HSE06 with spin-orbit coupling where it matters, at 300 K run on Tl2SrTe2 (P-3m1) finished: hole density-of-states effective mass (HSE06) = 0.33 m_0, n-type DOS effective mass m_d* at the HSE06 level = 0.63 m_0
HSE06 with spin-orbit coupling where it matters, at 300 K run on AsTeSe2 (P1) finished: hole density-of-states effective mass (HSE06) = 0.81 m_0, n-type DOS effective mass m_d* at the HSE06 level = 0.59 m_0
HSE06 with spin-orbit coupling where it matters, at 300 K run on Sr6PbFe4O10Br4Cl2 (Pmm2) (remark: without spin-orbit coupling) finished: hole density-of-states effective mass (HSE06) = 1.63 m_0
HSE06 run on chalcopyrite ZGP finished: hole density-of-states effective mass (HSE06) = 0.49 m_0, n-type DOS effective mass m_d* at the HSE06 level = 1.00 m_0, N_v*K* for holes (HSE06) = 1.2, m_h* in the lightest direction (HSE06) = 0.39 m_0, HSE06 hole effective mass along the heaviest direction = 0.45 m_0, smallest HSE06 direct gap between the top two valence bands near the band edge = 0.02 eV
HSE06 with spin-orbit coupling where it matters, at 300 K run on indium monosulfide (InS) (Pnnm) finished: hole density-of-states effective mass (HSE06) = 1.00 m_0
HSE06 with spin-orbit coupling where it matters, at 300 K run on Al2GeSe (Pmc21) finished: hole density-of-states effective mass (HSE06) = 1.19 m_0
HSE06 with spin-orbit coupling where it matters, at 300 K run on Sr5CaPb2O8 (I-42m), carriers: holes finished: hole density-of-states effective mass (HSE06) = 0.28 m_0
HSE06 run on TiSnO3 (R3m) finished: hole density-of-states effective mass (HSE06) = 2.31 m_0, N_v*K* for holes (HSE06) = 6.5, m_h* in the lightest direction (HSE06) = 0.61 m_0, HSE06 hole effective mass along the heaviest direction = 0.79 m_0, smallest HSE06 direct gap between the top two valence bands near the band edge = 2.69 eV, assured HSE06 complexity factor for holes = 6.5
HSE06 with spin-orbit coupling where it matters, at 300 K run on CsK2P (Fm-3m) finished: hole density-of-states effective mass (HSE06) = 7.34 m_0
HSE06 with spin-orbit coupling where it matters, at 300 K run on HgZnBe2Te4 (P-4m2) finished: hole density-of-states effective mass (HSE06) = 0.28 m_0, n-type DOS effective mass m_d* at the HSE06 level = 0.32 m_0
HSE06 with spin-orbit coupling where it matters, at 300 K run on AgGaOS (P2_1/c) finished: hole density-of-states effective mass (HSE06) = 5.70 m_0
HSE06 with spin-orbit coupling where it matters, at 300 K run on thallium(I) orthovanadate (Tl3VO4) (I-43m) finished: hole density-of-states effective mass (HSE06) = 9.20 m_0
HSE06 run on KZn4As2P (P4/mmm) finished: hole density-of-states effective mass (HSE06) = 1.46 m_0, n-type DOS effective mass m_d* at the HSE06 level = 0.65 m_0, N_v*K* for holes (HSE06) = 2.9, m_h* in the lightest direction (HSE06) = 0.48 m_0, HSE06 hole effective mass along the heaviest direction = 36.49 m_0, smallest HSE06 direct gap between the top two valence bands near the band edge = 0.06 eV
HSE06 run on ZB indium(III) phosphide finished: hole density-of-states effective mass (HSE06) = 0.88 m_0, N_v*K* for holes (HSE06) = 2.1, m_h* in the lightest direction (HSE06) = 0.54 m_0, HSE06 hole effective mass along the heaviest direction = 0.54 m_0, smallest HSE06 direct gap between the top two valence bands near the band edge = 0.00 eV, assured HSE06 complexity factor for holes = 2.1
HSE06 with spin-orbit coupling where it matters, at 300 K run on Si16BC14N (Pmm2), carriers: holes finished: hole density-of-states effective mass (HSE06) = 1.05 m_0
HSE06 with spin-orbit coupling where it matters, at 300 K run on tetragonal thallous fluoride (P4/nmm) finished: hole density-of-states effective mass (HSE06) = 1.62 m_0